First-principles data

| Compound | Symmetry | Functional | Calculated VBM–CBM gap [eV] |
|---|---|---|---|
| Rb3BaNi2Ir2O12 | R3m | DFT-r2SCAN | 0.00 |
| BaNi₂TiO₆ | P1 | r²SCAN+U | 0.55 |
| Mg7Ni2Mn7O16 | P-42m | r²SCAN+U | 2.21 |
| YCu₃Ge₂ | Cmcm | DFT-r2SCAN | 0.00 |
| ScRuSn₂ | Pnnm | DFT-r2SCAN | 0.00 |
| Zn2ZrS4 | P-31m | r²SCAN+rVV10 | 1.34 |
| W3Ni3SiP2 | P-62m | DFT-r2SCAN | 0.00 |
| AlTiTaN₄ | I4̄m2 | DFT-r2SCAN | 0.00 |
| Cs₃BaInSn₃ | C2/c | DFT-HSE06 | 0.47 |
| cubic ScF₃ | - | DFT-HSE06 | 8.80 |
| Ga₂RuO₆ | Pna2₁ | DFT-r2SCAN | 0.63 |
| Fe₃Ir₄Ga | P4/mmm | DFT-r2SCAN | 0.00 |
| Cs₁₄(Te₃)(PO₄)₄ | P1 | DFT-HSE06 | 1.64 |
| Ge₃WN₆ | P3m1 | DFT-r2SCAN | 1.18 |
| Ti₂Si₅ | P4/mbm | DFT-r2SCAN | 0.00 |
| FeHf2ZrN5 | Cm | DFT-r2SCAN | 0.00 |
| InSbSiSe₅ | Pc | r²SCAN+rVV10 | 0.92 |
| Au₄ZrO₄ | C2 | DFT-r2SCAN | 0.00 |
| CdZn₂TeSe₂ | Cc | DFT-HSE06 | 1.91 |
| Si2OI6 | R-3 | DFT-HSE06 | 3.90 |
| AlBO₃ | C2/c | DD-r²SCANH | 10.69 |
| Ca₂Mg₇Al₃P₉ | P6₃ | DFT-r2SCAN | 1.57 |
| MgNi₅As₄ | C2/m | r²SCAN+rVV10 | 0.00 |
| BaCa₂MnPHF₄ | R3m | DFT-HSE06 | 2.63 |